Calculated properties

When monoclinic Br1 Cl4 In1 K4 (Cm, monoclinic) is calculated with r²SCAN, the d_min(In–first shell) is 3.171 angstrom and the first-shell In bond distance (max.) is 3.260 angstrom.
We ran GGA-PBEsol on In3AsSb2 (Cm) and found that its d_min(In–first shell) is 2.810 angstrom and its first-shell In bond distance (max.) is 3.778 angstrom.
When trigonal Al1 As3 In3 N1 (P3m1, trigonal) (+1.2% biaxial strain in the (0001) plane) is calculated with r²SCAN (remark: doubtful: the k-mesh, or the interpolation on it, may be too coarse), the d_min(In–first shell) is 2.164 angstrom.
We ran r²SCAN on In3Ga2AlP6 (Pm) and found that its d_min(In–first shell) is 2.521 angstrom and its first-shell In bond distance (max.) is 2.571 angstrom.
When monoclinic In1 Ir1 O6 Sr2 (C2/m, monoclinic) is calculated with r²SCAN, the d_min(In–first shell) is 2.139 angstrom and the first-shell In bond distance (max.) is 2.140 angstrom.
We ran HSE on monoclinic Al1 As7 Ga2 In4 (C2, monoclinic) and found that its d_min(In–first shell) is 2.627 angstrom and its first-shell In bond distance (max.) is 2.636 angstrom.
When monoclinic Au1 In1 Pd4 (C2/m, monoclinic) is calculated with r²SCAN, the d_min(In–first shell) is 2.813 angstrom and the first-shell In bond distance (max.) is 2.887 angstrom.
We ran r²SCAN on monoclinic As3 B2 In2 P1 (Cm, monoclinic) and found that its d_min(In–first shell) is 2.507 angstrom and its first-shell In bond distance (max.) is 2.627 angstrom.
When monoclinic Ba1 In2 O4 (P2_1/m, monoclinic) is calculated with r²SCAN, the d_min(In–first shell) is 2.157 angstrom and the first-shell In bond distance (max.) is 2.266 angstrom.